Computed values

r2SCAN meta-GGA run on CsRe(PO4)2 in P-3 finished: energy of formation = -2.2 eV/atom
r2SCAN meta-GGA run on AlS(0001) slab in P6_3/mmc finished: surface energy = 0.0 J/m2
r2SCAN meta-GGA run on 6H-Ba3YRu2O9 finished: energy of formation = -2.5 eV/atom
r2SCAN meta-GGA run on TmMoO4 in P2/c, spin polarization neglected finished: density = 7.83 g/cm³, states at Fermi level = 0.437 per eV per atom
r2SCAN meta-GGA run on Ag8Pt(BC4N4)7(CN)4 in P1 finished: volume = 18 Å³/atom
r2SCAN meta-GGA run on CuMg30AlO32 in P4/mmm (remark: no self-trapped carrier was found) finished: electron self-trapping energy = 0.00 eV
r2SCAN+rVV10 run on ordered Hf2In2.5Al0.5 in Cmmm finished: volume = 21 Å³/atom
r2SCAN+rVV10 run on In4Sb3Se in I-42m, (114) surface finished: surface energy = 0.5 J/m2
r2SCAN meta-GGA run on Sc5Pb3 in P63/mcm, (0001) surface finished: surface energy = 1.1 J/m2
vdW-DF-cx run on 4H-SnSe2 in P63mc finished: density = 5.98 g/cm³, energy above competing phases = -24 meV/atom; vs expt.: SnSe2 (trigonal, P-3m1): density = 6.01 g/cm³
HSE06 hybrid DFT run on ordered Mg0.125Zn0.875InPS in P1 finished: net moment = 0.0 μB/atom
r2SCAN meta-GGA run on Tm2Ni2In(010) slab in Cmmm, spin polarization neglected finished: surface energy = 1.3 J/m2